DFT results

MACE-MPA-0 (machine-learned potential) predicts that tetragonal RuNiGe$_2$ in P4/mmm has a Voigt–Reuss–Hill shear modulus of 23.32 GPa, a Hill-averaged Young's modulus of 66.98 GPa, a C$_{11}$ of 243.0 GPa, a C$_{12}$ of 136.2 GPa, a C$_{13}$ of 144.7 GPa and a C$_{33}$ of 240.2 GPa.
DFT-PBEsol predicts that monoclinic ordered Mg$_{0.25}$Zn$_{0.5}$Cd$_{0.25}$S$_{0.75}$Se$_{0.25}$ in Cm has an average electron effective mass of 0.15 m_e.